First-principles data

Q: What does PBEsol on r²SCAN+rVV10 geometries give for a substrate-free HfO2 film 6 cation layers thick, cut parallel to the (101) plane of the tetragonal P42/nmc crystal (indexing cell: 3.6 × 3.6 × 5.2 Å, surfaces: bare, defects per 45 Å² cell: 2 Sm_Hf and 1 V_O, dopant position: second cation layer) (remark: the same calculation in r2SCAN+rVV10 missed its lab check; the doped film is only metastable; the doped film is only metastable with the dopants in the middle)?
A: The segregation energy from the film's middle (negative if favorable) is -0.479 eV per Sm.